Within PBEsol, Reuss's bound at 300 K, SrPmAlO4 (I4mm) is found to have a Reuss bulk modulus at 300 K by PBEsol of 155 GPa.
rhombohedral Cs2SnGeBr6 (R3m) was studied in r2SCAN+rVV10, where its lowest optical vibration equals -9 cm⁻¹ and its highest vibration at Γ, with the longitudinal shift equals 186 cm⁻¹.